Simulation summary

At the PET-MAD-S 1.6 (machine-learned potential) level, Al7Mo (Pm-3) shows a lowest optical phonon frequency at Γ (imaginary shown as negative) of 130.8 cm-1. At the DFT (PBEsol) level, zinc-blende Si₀.₅Ge₀.₅ (F4̄3m) ((001) biaxial strain, ε = -0.75%) shows a lowest optical phonon frequency at Γ (imaginary shown as negative) of 410.6 cm-1. When unstrained AlP (F-43m) is measured, the electronic permittivity is 7.5 (300 K) and the refractive index is 2.97 (at the band-gap energy). According to RPBE, zinc-blende aluminium phosphide (F4̄3m) (-4.5% uniaxial deformation along [110]) has a lowest optical phonon frequency at Γ (imaginary shown as negative) of 424.4 cm-1, a one-third of the trace of the high-frequency dielectric tensor of 8.036 and a static refractive index n(0) averaged over directions of 2.835. According to DFT (PBEsol), SbB₂N₃ (Cmc2₁) has a lowest optical phonon frequency at Γ (imaginary shown as negative) of 64.03 cm-1. According to MACE-MPA-0 (machine-learned potential), WGeSn (C2/m) has a lowest optical phonon frequency at Γ (imaginary shown as negative) of 83.80 cm-1. At the DFT (PBE) level, ordered Cd₀.₅Hg₀.₅Se₀.₅Te₀.₅ (P3m1) shows a lowest optical phonon frequency at Γ (imaginary shown as negative) of 24.23 cm-1. According to optB88-vdW, ordered Ba₀.₅Sr₀.₅HfO₃ (Fm3̄m) has a lowest optical phonon frequency at Γ (imaginary shown as negative) of -125.6 cm-1. According to DFT (PBEsol), MgPbO₃ (R3c) has a lowest optical phonon frequency at Γ (imaginary shown as negative) of 129.1 cm-1. According to DFT (PBE), InGaAlN₃ (P3m1) has a lowest optical phonon frequency at Γ (imaginary shown as negative) of 92.62 cm-1. According to MACE-MPA-0 (machine-learned potential), TiBiSc2O6 (R32) has a lowest optical phonon frequency at Γ (imaginary shown as negative) of -285.1 cm-1. At the MACE-MPA-0+D3(BJ) (machine-learned potential) level, CsSnI₂Br (P4/mmm) ((001) plane strained biaxially by +2.4%, remaining dimensions unchanged) shows a lowest optical phonon frequency at Γ (imaginary shown as negative) of -29.55 cm-1. According to MACE-MPA-0 (machine-learned potential), HfZr₂SiO₈ (I4̄) has a lowest optical phonon frequency at Γ (imaginary shown as negative) of 92.49 cm-1. At the MACE-MPA-0 (machine-learned potential) level, silver bismuth disulfide (R3̄m) shows a lowest optical phonon frequency at Γ (imaginary shown as negative) of 52.87 cm-1. According to DFT (PBEsol), TiRh3 (Pm-3m) has a lowest optical phonon frequency at Γ (imaginary shown as negative) of 171.8 cm-1. At the DFT (PBEsol) level, ZnSiSb₂ (P3m1) shows a lowest optical phonon frequency at Γ (imaginary shown as negative) of 37.26 cm-1. At the SevenNet-l3i5 (machine-learned potential) level, KNa₂AsO₄ (I4̄2m) shows a lowest optical phonon frequency at Γ (imaginary shown as negative) of 93.11 cm-1. At the DFT (PBEsol) level, niobium monophosphide (I4₁md) (uniaxial strain ∥ [001]: +3%, transverse dimensions constant) shows a lowest optical phonon frequency at Γ (imaginary shown as negative) of 177.6 cm-1. At the PET-OMat-S (machine-learned potential) level, GaAlN2 (R3m) shows a lowest optical phonon frequency at Γ (imaginary shown as negative) of 179.1 cm-1. At the MACE-MPA-0 (machine-learned potential) level, LiInO2 (R-3m) shows a lowest optical phonon frequency at Γ (imaginary shown as negative) of -148.9 cm-1. According to r²SCAN+rVV10, BN (P-6m2) has a lowest optical phonon frequency at Γ (imaginary shown as negative) of 55.03 cm-1. At the MACE-MPA-0 (machine-learned potential) level, ordered Ga₀.₅Al₀.₅P (P4̄m2) shows a lowest optical phonon frequency at Γ (imaginary shown as negative) of 117.6 cm-1. At the DFT (r2SCAN) level, RuNiAl₂ (P4/mmm) shows a lowest optical phonon frequency at Γ (imaginary shown as negative) of 169.5 cm-1. According to MACE-MPA-0 (machine-learned potential), TiSnO (P3m1) (remark: doubtful: it relaxed to a cell whose proportions differ from the given one's by over 8%) has a lowest optical phonon frequency at Γ (imaginary shown as negative) of 74.26 cm-1. According to DFT (PBEsol), θ-TaN (P-6m2) (-1% biaxial strain in the (0001) plane) has a lowest optical phonon frequency at Γ (imaginary shown as negative) of 545.4 cm-1.